Simulation summary

According to HSE06, a pair made of substitutional vanadium on the Si site and substitutional S on the C site in 4H-silicon carbide (ground-state configuration in each charge state) (remark: not checked against measurements) has a formation energy relative to the unstrained crystal at -1.5% hydrostatic volume strain, charge +2, Fermi energy at the valence band edge of 248 meV, a formation energy relative to the unstrained crystal at +1.5% hydrostatic volume strain, charge +2, Fermi energy at the valence band edge of -242 meV, a strain-induced shift in formation energy under -2% in-plane biaxial strain on (001), q = +2, E_F = E_VBM of 1013 meV, a strain-induced shift in formation energy under +2% in-plane biaxial strain on (001), q = +2, E_F = E_VBM of -630 meV, an E_form(ε = -1%) − E_form(ε = 0), uniaxial σ ∥ [100], q = +2, E_F = E_V, lowest-energy orientation of 294 meV and an E_form(ε = +1%) − E_form(ε = 0), uniaxial σ ∥ [100], q = +2, E_F = E_V, lowest-energy orientation of -96 meV.

According to HSE06, the Fe_i defect in monoclinic hafnium oxide (space group P2_1/c) (ground-state configuration in each charge state) (remark: the supercell may bias an open shell's anisotropy; not checked against measurements) has a formation energy relative to the unstrained crystal at -1.5% hydrostatic volume strain, charge +3, Fermi energy at the valence band edge of 126 meV, a formation energy relative to the unstrained crystal at +1.5% hydrostatic volume strain, charge +3, Fermi energy at the valence band edge of -174 meV, a strain-induced shift in formation energy under -2% in-plane biaxial strain on (001), q = +3, E_F = E_VBM of 166 meV, a strain-induced shift in formation energy under +2% in-plane biaxial strain on (001), q = +3, E_F = E_VBM of -314 meV, a change in defect formation energy at -1% strain under uniaxial stress along [100], charge state +3, Fermi level at the VBM of -9 meV and a change in defect formation energy at +1% strain under uniaxial stress along [100], charge state +3, Fermi level at the VBM of -6 meV.